DFT results

Compound & Symmetry & Case & Method & Remark & Vacuum work function [eV] \\
\hline
NbMo$_2$SSe$_5$ & - & neutral antisite Nb on the Mo sublattice (next to 6 Se) in a sheet, 27-atom host supercell & HSE06 & doubtful: the k-points may have missed a band edge, or a crossing of bands & 5.63 \\
orthorhombic HfZr$_2$Rh$_3$ intermetallic & Immm & (001) surface plane, film thickness 14.9 Å & r²SCAN+SOC & - & 3.94 \\
orthorhombic La$_2$AgCu intermetallic & Pmc2$_1$ & (110) surface plane, film thickness 7.3 Å & r²SCAN & - & 3.70 \\
C14 TiZn$_2$(10$\bar{1}$0) surface & P6$_3$/mmc & film thickness 8.6 Å & PBEsol & - & 4.09 \\
rhombohedral PtNi$_6$ intermetallic & R$\bar{3}$m & (11$\bar{2}$0) surface plane, film thickness 3.8 Å & PBEsol & - & 4.79 \\
rhombohedral Rh$_3$Al$_4$ intermetallic & R$\bar{3}$m & (10$\bar{1}$1) surface plane, film thickness 10.7 Å & LDA & - & 4.39 \\
MgSc3Pd2 & P4/mmm & (110) surface, 7.1 Å film & PBEsol & - & 3.66 \\
rhombohedral Ru$_2$PtNiAl$_4$ intermetallic & R$\bar{3}$m & (11$\bar{2}$0) surface plane, film thickness 8.4 Å & HSE03 & - & 4.90 \\
monoclinic titanium nitride Ti$_6$N$_5$(110) surface & C2/m & film thickness 8.5 Å & PBEsol & - & 3.26 \\
orthorhombic TiV$_5$ intermetallic & Cmmm & (100) surface plane, film thickness 6.5 Å & HSE03 & - & 4.95 \\
tetragonal YCo$_2$BGe(100) surface & I4mm & film thickness 7.4 Å & vdW-DF3-opt1 & - & 3.93 \\
ordered InP$_{0.4}$Sb$_{0.6}$ & - & (010) film, ≈9-Å-thick layer with the outermost In substituted by Ga, indices in the ordered crystal's lattice basis & HSE06 & - & 4.64 \\
Ca3La2 & R-3m & (11-20) surface, 5.6 Å film & PBEsol & - & 2.85 \\
La2Pd6Al & P-3m1 & (10-10) surface, 19.8 Å film & r²SCAN & - & 3.24 \\
orthorhombic scandium platinum silicide ScPt$_2$Si(010) surface & Cmcm & film thickness 4.9 Å & vdW-DF-cx & - & 3.50 \\
hexagonal Zr$_3$Co$_2$PtAl$_3$ intermetallic & P$\bar{6}$2m & (10$\bar{1}$0) surface plane, film thickness 12.0 Å & HSE03 & - & 3.81 \\
monoclinic FePdNi$_4$ intermetallic & C2/m & (100) surface plane, film thickness 7.5 Å & r²SCAN & - & 4.31 \\
TaMo2CN2 & P-6m2 & (11-20) surface, 7.2 Å film & r²SCAN & - & 4.53 \\
Ti5C4O & Immm & (001) surface, 22.8 Å film & r²SCAN+rVV10 & - & 3.54 \\
orthorhombic Zr$_2$TiRh$_3$ intermetallic & Immm & (001) surface plane, film thickness 7.3 Å & r²SCAN & - & 3.81 \\
hexagonal CaBSi(11$\bar{2}$0) surface & P$\bar{6}$m2 & film thickness 10.6 Å & r²SCAN & - & 3.40 \\
hexagonal scandium arsenide Sc$_2$As(10$\bar{1}$0) surface & P$\bar{6}$2m & film thickness 6.3 Å & HSEsol & - & 3.50 \\
trigonal Sc$_3$HfC$_2$Sb$_2$(11$\bar{2}$0) surface & P3m1 & film thickness 8.4 Å & PBEsol & doubtful: this method may have relaxed the cell to another structure than the given one & 3.49 \\
tetragonal YScCu intermetallic & I4mm & (110) surface plane, film thickness 7.0 Å & r²SCAN & - & 3.02 \\
tetragonal ZrTiCu intermetallic & P4/nmm & (100) surface plane, film thickness 7.6 Å & TM & - & 3.66 \\
tetragonal Zr$_2$NbIn intermetallic & P4/mmm & (110) surface plane, film thickness 5.0 Å & HSE12s+SOC & - & 4.18 \\
monoclinic yttrium nickel silicide Y$_2$NiSi$_2$(001) surface & C2/m & film thickness 8.8 Å & PBEsol & - & 3.08 \\
monoclinic VSiO$_3$(001) surface & C2/c & film thickness 7.4 Å & PBEsol & not the ground state & 4.42 \\
hexagonal ZrAu$_2$Al intermetallic & P6$_3$/mmc & (10$\bar{1}$0) surface plane, film thickness 11.5 Å & PBEsol & - & 4.13 \\
Co2Ag3Cu & P3m1 & (11-20) surface, 8.1 Å film & HSE12s & doubtful: the cells may be in different spin or electronic states, so their differences needn't come from the stated change & 4.06 \\
cubic MgYCu$_2$ intermetallic & Fm$\bar{3}$m & (110) surface plane, film thickness 9.3 Å & r²SCAN & - & 3.09 \\
Ir4Rh & R-3m & (10-11) surface, 4.7 Å film & r²SCAN+SOC & - & 5.35 \\